First-principles data

## ordered TiGa0.5Al0.5 (Pmm2), uniaxially strained by +3% along [100], zero transverse strain
PET-OMat-S (machine-learned potential) results
strain-induced change in total energy: 7.417 meV/atom
stress along the uniaxial loading direction (positive for tension): 4.749 GPa